Computed values

With r2SCAN+rVV10 shifted to the HSE06 gap, we obtain for KIBrF [R3m] a refractive index in the long-wavelength limit of 1.77, an electronic part of the relative permittivity (εel) of 3.15, an optical constant n at 589 nm of 1.83, a zero-frequency electronic birefringence Δn(0) of 0.533, a birefringence Δn at 589 nm of 0.607 and an energy at which direct absorption first reaches 1 per micrometre of 3.50 eV.
With r2SCAN+U shifted to the HSE06 gap, we obtain for rhombohedral YbFeF6 [R-3, no. 148] a refractive index in the long-wavelength limit of 1.41, an electronic part of the relative permittivity (εel) of 1.99, an optical constant n at 589 nm of 1.42, a zero-frequency electronic birefringence Δn(0) of 0.002, a birefringence Δn at 589 nm of 0.002 and an Abbe number Vd of 100.
Calculations on orthorhombic CsCuSc2S4 [Cmcm, no. 63] with r2SCAN shifted to the HSE06 gap yield a refractive index in the long-wavelength limit of 2.58, an electronic part of the relative permittivity (εel) of 6.65, an optical constant n at 589 nm of 2.88, a zero-frequency electronic birefringence Δn(0) of 0.196, a birefringence Δn at 589 nm of 0.393 and an energy at which direct absorption first reaches 1 per micrometre of 1.96 eV.
With r2SCAN+U shifted to the HSE06 gap, we obtain for tetragonal MgNiPdF6 [P42nm, no. 102] a refractive index in the long-wavelength limit of 1.56, an electronic part of the relative permittivity (εel) of 2.43, an optical constant n at 589 nm of 1.57, a zero-frequency electronic birefringence Δn(0) of 0.033, a birefringence Δn at 589 nm of 0.034 and an Abbe number Vd of 49.
Calculations on cubic Cs2Sn2O3 [I213, no. 199] with r2SCAN+rVV10 shifted to the HSE06 gap yield a refractive index in the long-wavelength limit of 2.07, an electronic part of the relative permittivity (εel) of 4.29, an optical constant n at 589 nm of 2.30, an energy at which direct absorption first reaches 1 per micrometre of 2.17 eV, a calculated absorption onset relative to the band gap of 0.03 eV and an energy at which direct absorption first reaches 10 per micrometre of 3.19 eV.
With r2SCAN shifted to the HSE06 gap, we obtain for orthorhombic TlCrO4 [Pnma, no. 62] a refractive index in the long-wavelength limit of 2.23, an electronic part of the relative permittivity (εel) of 4.99, an optical constant n at 589 nm of 2.37, a zero-frequency electronic birefringence Δn(0) of 0.047, a birefringence Δn at 589 nm of 0.063 and an Abbe number Vd of 11.
Calculations on rhombohedral MgWF6 [R-3, no. 148] with r2SCAN+U shifted to the HSE06 gap yield a refractive index in the long-wavelength limit of 1.53, an electronic part of the relative permittivity (εel) of 2.33, an optical constant n at 589 nm of 1.55, a zero-frequency electronic birefringence Δn(0) of 0.005, a birefringence Δn at 589 nm of 0.027 and an energy at which direct absorption first reaches 1 per micrometre of 2.20 eV.
Calculations on RaTeO3 [P21/m] with r2SCAN shifted to the HSE06 gap yield a refractive index in the long-wavelength limit of 1.91, an electronic part of the relative permittivity (εel) of 3.65, an optical constant n at 589 nm of 1.96, a zero-frequency electronic birefringence Δn(0) of 0.125, a birefringence Δn at 589 nm of 0.143 and an Abbe number Vd of 27.
With r2SCAN+rVV10 shifted to the HSE06 gap, we obtain for monoclinic Rb2AcBiSe4 [P2/m, no. 10] a refractive index in the long-wavelength limit of 2.52, an electronic part of the relative permittivity (εel) of 6.37, an optical constant n at 589 nm of 2.80, a zero-frequency electronic birefringence Δn(0) of 0.218, a birefringence Δn at 589 nm of 0.363 and an energy at which direct absorption first reaches 1 per micrometre of 2.66 eV.
With r2SCAN+rVV10 shifted to the HSE06 gap, we obtain for triclinic C16H13IN2S [P-1, no. 2] a refractive index in the long-wavelength limit of 1.89, an electronic part of the relative permittivity (εel) of 3.58, an optical constant n at 589 nm of 1.96, a zero-frequency electronic birefringence Δn(0) of 0.423, a birefringence Δn at 589 nm of 0.494 and an Abbe number Vd of 16.
Calculations on Y2Te3 [R-3m] with r2SCAN+rVV10 shifted to the HSE06 gap yield a refractive index in the long-wavelength limit of 2.85, an electronic part of the relative permittivity (εel) of 8.12, an optical constant n at 589 nm of 3.41, a zero-frequency electronic birefringence Δn(0) of 0.151, a birefringence Δn at 589 nm of 0.183 and an energy at which direct absorption first reaches 1 per micrometre of 2.28 eV.
With r2SCAN shifted to the HSE06 gap, we obtain for monoclinic La(SO4)Br [C2/m, no. 12] a refractive index in the long-wavelength limit of 1.76, an electronic part of the relative permittivity (εel) of 3.10, an optical constant n at 589 nm of 1.79, a zero-frequency electronic birefringence Δn(0) of 0.124, a birefringence Δn at 589 nm of 0.136 and an Abbe number Vd of 45.
Calculations on monoclinic C13H13NO5 [Pc, no. 7] with r2SCAN+rVV10 shifted to the HSE06 gap yield a refractive index in the long-wavelength limit of 1.77, an electronic part of the relative permittivity (εel) of 3.12, an optical constant n at 589 nm of 1.83, a zero-frequency electronic birefringence Δn(0) of 0.343, a birefringence Δn at 589 nm of 0.405 and an Abbe number Vd of 15.
With r2SCAN shifted to the HSE06 gap, we obtain for orthorhombic Ba3Sr4O7 [Immm, no. 71] a refractive index in the long-wavelength limit of 1.87, an electronic part of the relative permittivity (εel) of 3.51, an optical constant n at 589 nm of 1.91, a zero-frequency electronic birefringence Δn(0) of 0.004, a birefringence Δn at 589 nm of 0.005 and an Abbe number Vd of 32.
Calculations on Cs3Ca2I2Br5 [I4/mmm] with r2SCAN shifted to the HSE06 gap + spin-orbit coupling yield a refractive index in the long-wavelength limit of 1.75, an electronic part of the relative permittivity (εel) of 3.07, an optical constant n at 589 nm of 1.79, a zero-frequency electronic birefringence Δn(0) of 0.015, a birefringence Δn at 589 nm of 0.018 and an Abbe number Vd of 31.
With r2SCAN+U shifted to the HSE06 gap, we obtain for AgCoCrF6 [P-31c] a refractive index in the long-wavelength limit of 1.56, an electronic part of the relative permittivity (εel) of 2.45, an optical constant n at 589 nm of 1.58, a zero-frequency electronic birefringence Δn(0) of 0.025, a birefringence Δn at 589 nm of 0.025 and an Abbe number Vd of 46.